According to vdW-DF-cx, LiAuAl2S4 (I-4) has a theoretical E_gap of 2.1 eV.
According to M06-SX, Heusler AlCo2Ta ((001)-plane biaxial strain: -2.25%) has a theoretical E_gap of 0.0 eV.
According to HISS, NiAl2 intermetallic (I4/mcm, tetragonal) has a theoretical E_gap of 0.0 eV.
At the DD-PBE0 level, Cs2PtH2 (cesium platinum hydride) (I4/mmm, tetragonal) shows a theoretical E_gap of 2.9 eV.